WC gives the (110) surface plane of Ir2RhTe6 (C2/m, No. 12) (d_slab = 7.9 Å) a theoretical band-gap energy of 0.00 eV. HSEsol gives a (010) film of TlF (about 9 Å thick) a theoretical band-gap energy of 3.55 eV. HSE06 predicts that the (010) surface of Cs2SiH2F4 (C2/m) (5.9 Å film) has a theoretical band-gap energy of 5.14 eV. r2SCAN gives InAl3Ru4La2B2 (I4mm, No. 107) a theoretical band-gap energy of 0.00 eV. WC gives the (001) surface plane of Al3V2 (P4132, No. 213) (d_slab = 10.0 Å) a theoretical band-gap energy of 0.00 eV. HSEsol predicts that the (110) surface plane of La4SrSe5 (I4/mmm, No. 139) (d_slab = 12.1 Å) has a theoretical band-gap energy of 0.00 eV. vdW-DF3-opt1 predicts that the (11-20) surface plane of PdRbF6 (R-3m, No. 166) (d_slab = 7.7 Å) has a theoretical band-gap energy of 0.00 eV. r2SCAN+SOC gives the (10-10) surface of Zr6PdTe2 (P-62m) (20.0 Å film) a theoretical band-gap energy of 0.00 eV.